MgCu₅O₈ (I4̄m2, no. 119), silver-for-copper substitution (4-fold site), 1 of 10 replaced; HSE06 (remark: not the ground state); near-Fermi-level density of states (DOS, window half-width ≈ 0.4 eV): 0.100 states/eV per atom; spin polarisation of the electronic states near the Fermi level: -94.73 %; net spin magnetization integrated over the cell: 18 μB; largest local magnetic moment (spin contribution): 1.088 μB
MgZrAl (P6̄2m, no. 189), (101̄0) surface, 6.8-Å-thick slab; r2SCAN; WF: 3.87 eV
Ta2AlO6 (P42/mnm), (100) surface, 7.0 Å film; r2SCAN; surface formation energy: 1.23 J/m^2
Sc₂Ga₅Al (Pbam, no. 55), neutral native aluminum interstitial, pure-element reservoirs, 32-atom supercell; N12 (remark: doubtful: it includes the strain energy of another functional's geometry); defect formation enthalpy ΔHf: 1.86 eV
Cs2Al2P2S (C2/m), (010) surface, 9.9 Å film; HSE06; nearest-neighbor distance averaged over all atoms: 2.613 Å; distance between the top and bottom atomic planes of the slab: 9.008 Å; minimum interatomic distance: 2.237 Å
Ga₄Al₂As₅Sb (P1, no. 1), selenium-for-arsenic substitution (site 2 of 5), 1 of 10 replaced; r2SCAN; computed largest Eg near the Fermi energy: 0.787 eV; computed HOMO-LUMO energy gap ΔEHL: 0.000 eV
CsK₂OCl (P4/mbm, no. 127); HSE06; E_form: -1.38 eV/atom
RhPdZnGa (P4mm, no. 99); HSE06; near-Fermi-level density of states (DOS, window half-width ≈ 0.4 eV): 0.242 states/eV per atom
W₃Mo₂Si₁₀ (I4/mmm, no. 139), antimony-for-silicon substitution (site 2 of 5), 10% Sb substitution; TPSS; near-Fermi-level density of states (DOS, window half-width ≈ 0.4 eV): 0.220 states/eV per atom
SrRhZn (P4/nmm, no. 129); r2SCAN+rVV10+SOC; E_form: -0.38 eV/atom
Na4Ag2SbBi (Amm2), neutral Ag vacancy, 32-atom cell; LDA; computed largest Eg near the Fermi energy: 0.294 eV; computed HOMO-LUMO energy gap ΔEHL: 0.000 eV
PdPt₁₁Te₆ (P1, no. 1), small pair separation; r2SCAN+SOC (remark: doubtful: it includes the strain energy of another functional's geometry); pair interaction energy (negative = attractive): 0.219 eV